We ran HISS on an interfacial Si dangling bond (O₂Si back-bonds) at the Si(110)/SiO2 interface (distance from interface 1 into the amorphous SiO2: 1.4 Å) (remark: one site in one model; one charge is only metastable; the same calculation in HSE06 missed its lab check) and found that its (0/-1) charge transition level above the Si VBM is 1.91 eV.